First-principles data

DFT-r2SCAN gives ScTiNi2Pt4 (I4/mmm) a net magnetization of 0.06 μ_B/atom. DFT-r2SCAN gives VCu (P4/nmm) a maximum on-site magnetic moment of 0.83 μ_B, a net magnetization of 0.00 T, a magnitude of the spin polarisation P at the Fermi energy of 0.00 % and a FM stabilisation energy against the most favourable competing order of -9 meV per magnetic atom.